With Boltzmann equation in r2SCAN+rVV10, we obtain for orthorhombic potassium indium antimonide (K$_{3}$InSb$_{2}$) [Ibam, orthorhombic] (temperature: 300) an isotropic average of the lattice thermal conductivity tensor at room temperature (Boltzmann transport, r2SCAN meta-GGA) of 0.65 W m-1 K-1, a minimum principal component of κ$_{ph}$(300 K) from the BTE at the r²SCAN level of 0.51 W m-1 K-1, a κ$_{L}$ anisotropy (max/min) at room temperature from the r²SCAN phonon BTE of 1.42, a mean relative phonon linewidth at room temperature (dispersion-corrected r2SCAN) of 4.4 % and a proportion of κ$_{lat}$ due to interband phonon tunnelling at room temperature (r2SCAN with vdW interactions) of 19 %.
Calculations on ilmenite-type zinc metagermanate (temperature: 300, grain: 20) with Boltzmann equation in r2SCAN yield an isotropic average of the lattice thermal conductivity tensor at room temperature (Boltzmann transport, r2SCAN meta-GGA) of 9.88 W m-1 K-1, a minimum principal component of κ$_{ph}$(300 K) from the BTE at the r²SCAN level of 7.29 W m-1 K-1, a κ$_{L}$ anisotropy (max/min) at room temperature from the r²SCAN phonon BTE of 1.53, a r2SCAN BTE mode-averaged phonon linewidth normalized by frequency at room temperature of 1.76 %, a coherence fraction κ$_{C}$/(κ$_{P}$ + κ$_{C}$) at room temperature from r2SCAN BTE calculations of 3.70 % and an average lattice thermal conductivity at room temperature for a grain size of 20 nm (r2SCAN) of 3.9 W m-1 K-1.
With Boltzmann equation in r2SCAN, we obtain for Ge3SiO8 [Pmmm] (temperature: 300) an isotropic average of the lattice thermal conductivity tensor at room temperature (Boltzmann transport, r2SCAN meta-GGA) of 38.52 W m-1 K-1, a lattice thermal conductivity along the least conductive direction at room temperature (r2SCAN) of 29.4 W m-1 K-1, a κ$_{L}$ anisotropy (max/min) at room temperature from the r²SCAN phonon BTE of 1.78, a r2SCAN BTE mode-averaged phonon linewidth normalized by frequency at room temperature of 0.89 % and a coherence fraction κ$_{C}$/(κ$_{P}$ + κ$_{C}$) at room temperature from r2SCAN BTE calculations of 1.31 %.
Calculations on Mg2GeO4 [Fd-3m] (temperature: 300) with Boltzmann equation in r2SCAN yield an isotropic average of the lattice thermal conductivity tensor at room temperature (Boltzmann transport, r2SCAN meta-GGA) of 34.13 W m-1 K-1, a minimum principal component of κ$_{ph}$(300 K) from the BTE at the r²SCAN level of 34.13 W m-1 K-1, a κ$_{L}$ anisotropy (max/min) at room temperature from the r²SCAN phonon BTE of 1.00, a r2SCAN BTE mode-averaged phonon linewidth normalized by frequency at room temperature of 0.80 % and a coherence fraction κ$_{C}$/(κ$_{P}$ + κ$_{C}$) at room temperature from r2SCAN BTE calculations of 2.00 %.